Computed values

Mg2Cr2O7(110) [C2/m] (14.8 Å film) was studied in GGA-PBEsol, where its specific surface energy equals 0.64 J m⁻².